First-principles data

We ran HSE on a Nb substitutional on Sr (Nb_Sr) in cubic STO [Pm-3m, cubic] (Δμi = 0 for all elements, relative to the elemental phases) (remark: a hybrid suits this metal reservoir poorly; not checked against measurements) and found that its formation energy with Fermi level in mid gap is -0.11 eV, its most stable charge with Fermi level in mid gap is 3 e, its formation energy with Fermi level at valence band top (charge +3) is -5.10 eV, its formation energy with Fermi level at valence band top (charge +2) is -2.34 eV and its formation energy with Fermi level at valence band top (charge +1) is 0.97 eV.